Computed values

formula; system; method; remark; initial-state O 1s binding-energy shift (relative to its element's mean in the defect-free film) [eV]; initial-state O 1s binding-energy shift (relative to the same atom without the defect) [eV]
amorphous 1:1:4 indium-gallium-zinc oxide; "O atom (bonded to 1 In and 3 Zn; 3.61 Å from the defect) at interstitial H (charge +1; as a hydroxyl; nearest metals Zn at 2.3 Å, Zn at 2.4 Å, Zn at 2.5 Å, Zn at 2.6 Å and In at 2.7 Å)"; DFT (r2SCAN); "not checked against measurements; a learned potential made the glass; without the cell's charged background, about 0.2 eV higher per unit of positive charge; with the core hole its sign may differ"; 0.27; 0.09
amorphous 1:3:2 indium-gallium-zinc oxide; "O atom (bonded to 1 In, 1 Ga and 1 Zn; 2.95 Å from the defect) at an O vacancy holding one H (charge -1; as H on metal; the missing O was bonded to 2 In and 1 Ga; nearest metals Ga at 1.8 Å, In at 1.8 Å, In at 2.0 Å, Ga at 3.2 Å and Ga at 3.2 Å)"; DFT (r2SCAN); "not checked against measurements; a learned potential made the glass; it may ionize in a larger cell; metals trap two of the electrons, and in HSE06 such forms are almost never as stable as charge +1; without the cell's charged background, about 0.2 eV higher per unit of positive charge; with the core hole its sign may differ"; -0.24; 0.12